MgAl2Te4 (I-4, #82) was studied in r²SCAN+rVV10, where its root-mean-square displacement of Mg along one axis at 0 K equals 0.063 Å, its root-mean-square displacement of Al along one axis at 0 K equals 0.055 Å and its root-mean-square displacement of Te along one axis at 0 K equals 0.042 Å.

Within r²SCAN, ZrTi7N8 (Fm-3m, #225) is found to have a root-mean-square displacement of Zr along one axis at 0 K of 0.030 Å, a root-mean-square displacement of Ti along one axis at 0 K of 0.040 Å and a root-mean-square displacement of N along one axis at 0 K of 0.049 Å.

Within r²SCAN+rVV10, BaGeSe2 (Pmc21, #26) is found to have a root-mean-square displacement of Ba along one axis at 0 K of 0.040 Å, a root-mean-square displacement of Ge along one axis at 0 K of 0.049 Å and a root-mean-square displacement of Se along one axis at 0 K of 0.047 Å.

Within r²SCAN, Gd3ScO6 (R-3, #148) is found to have a root-mean-square displacement of Gd along one axis at 0 K of 0.030 Å, a root-mean-square displacement of Sc along one axis at 0 K of 0.040 Å and a root-mean-square displacement of O along one axis at 0 K of 0.055 Å.

Within r²SCAN, Zn3ScGaO6 (R3m) is found to have a root-mean-square displacement of Zn along one axis at 0 K of 0.042 Å, a root-mean-square displacement of Sc along one axis at 0 K of 0.042 Å, a root-mean-square displacement of Ga along one axis at 0 K of 0.036 Å and a root-mean-square displacement of O along one axis at 0 K of 0.053 Å.

Mn3Pd20P6 (Fm-3m, #225) was studied in r²SCAN, where its root-mean-square displacement of Mn along one axis at 0 K equals 0.055 Å, its root-mean-square displacement of Pd along one axis at 0 K equals 0.040 Å and its root-mean-square displacement of P along one axis at 0 K equals 0.046 Å.

KVOF4 (P21/c, #14) was studied in r²SCAN, where its root-mean-square displacement of K along one axis at 0 K equals 0.068 Å, its root-mean-square displacement of V along one axis at 0 K equals 0.047 Å, its root-mean-square displacement of O along one axis at 0 K equals 0.076 Å and its root-mean-square displacement of F along one axis at 0 K equals 0.072 Å.

SrRh2Ge2 (I4/mmm, #139) was studied in r²SCAN, where its root-mean-square displacement of Sr along one axis at 0 K equals 0.041 Å, its root-mean-square displacement of Rh along one axis at 0 K equals 0.035 Å and its root-mean-square displacement of Ge along one axis at 0 K equals 0.039 Å.

Within r²SCAN+U, Na2MnSiO4 (Pc) is found to have a root-mean-square displacement of Na along one axis at 0 K of 0.065 Å, a root-mean-square displacement of Mn along one axis at 0 K of 0.046 Å, a root-mean-square displacement of Si along one axis at 0 K of 0.043 Å and a root-mean-square displacement of O along one axis at 0 K of 0.061 Å.

Within r²SCAN, Cr3AlC2 (P63/mmc) is found to have a root-mean-square displacement of Cr along one axis at 0 K of 0.039 Å, a root-mean-square displacement of Al along one axis at 0 K of 0.053 Å and a root-mean-square displacement of C along one axis at 0 K of 0.052 Å.

Within r²SCAN, YCo(CN)6 (P63/mmc) is found to have a root-mean-square displacement of Y along one axis at 0 K of 0.037 Å, a root-mean-square displacement of Co along one axis at 0 K of 0.039 Å, a root-mean-square displacement of C along one axis at 0 K of 0.066 Å and a root-mean-square displacement of N along one axis at 0 K of 0.081 Å.

Within r²SCAN+rVV10, Mg2TeSe (R3m, #160) is found to have a root-mean-square displacement of Mg along one axis at 0 K of 0.062 Å, a root-mean-square displacement of Te along one axis at 0 K of 0.044 Å and a root-mean-square displacement of Se along one axis at 0 K of 0.047 Å.

Within r²SCAN+rVV10, CrPSe4 (C2/m) is found to have a root-mean-square displacement of Cr along one axis at 0 K of 0.044 Å, a root-mean-square displacement of P along one axis at 0 K of 0.047 Å and a root-mean-square displacement of Se along one axis at 0 K of 0.045 Å.

Within r²SCAN+U, PbCrO(BO3) (Pnma, #62) is found to have a root-mean-square displacement of Pb along one axis at 0 K of 0.033 Å, a root-mean-square displacement of Cr along one axis at 0 K of 0.036 Å, a root-mean-square displacement of B along one axis at 0 K of 0.051 Å and a root-mean-square displacement of O along one axis at 0 K of 0.055 Å.

Within r²SCAN, KPrPdO3 (C2/m, #12) is found to have a root-mean-square displacement of K along one axis at 0 K of 0.058 Å, a root-mean-square displacement of Pr along one axis at 0 K of 0.033 Å, a root-mean-square displacement of Pd along one axis at 0 K of 0.033 Å and a root-mean-square displacement of O along one axis at 0 K of 0.059 Å.

Within r²SCAN+rVV10, TiGeTe6 (C2/m, #12) is found to have a root-mean-square displacement of Ti along one axis at 0 K of 0.044 Å, a root-mean-square displacement of Ge along one axis at 0 K of 0.045 Å and a root-mean-square displacement of Te along one axis at 0 K of 0.042 Å.